Calculated properties

| compound | space group | case | functional | remark | defect formation energy [eV] |
|---|---|---|---|---|---|
| Ti₃Sn | Pm3̄m | point defect V_Ti×, 32-atom cell, Sn-rich | DFT (r2SCAN) | - | 1.3 |
| ordered Si₀.₁₂₅Ge₀.₈₇₅ | Amm2 | point defect V_Ge× (site 4 of 5), 32-atom cell, Si-rich | MACE-MPA-0 (machine-learned potential) | - | 1.9 |
| B20 PtAl | P213 | neutral H interstitial, 32-atom cell, from the pure elements | DFT (r2SCAN) | doubtful: it includes the strain energy of another functional's geometry | 0.8 |
| VMo3N4 | P-3m1 | neutral Mo-on-V antisite, 32-atom cell, from the pure elements | DFT (PBEsol) | - | 1.5 |